According to r²SCAN+rVV10, the reaction O-H* + Ga2Cl6 → O-Ga2Cl5* + HCl (first ligand exchange) on hydroxyl-covered α-Al2O3(0001) surface bearing 15.3 bridging OH groups nm⁻² (A = 1.37 nm² per surface cell) has a d(H–Cl) at the TS (bond formed) of 1.43 Å, a d(Ga–O) at the TS (bond formed) of 1.87 Å, a transition-state interatomic distance of the O–H bond broken in the reaction of 1.42 Å, a transition-state interatomic distance of the Ga–Cl bond broken in the reaction of 3.05 Å and a lower bound on the imaginary frequency of the transition state of 260 cm^-1.